Calculated properties

crystal & symmetry & case & functional & volume [Å³ per atom] \\
\hline
Ca1 I1 Sb1 Sr1 & Pmmm & - & PBEsol & 34.4 \\
Al1 B1 In2 N4 & I-4 & +1% biaxial strain in the (001) plane & r2SCAN & 11.2 \\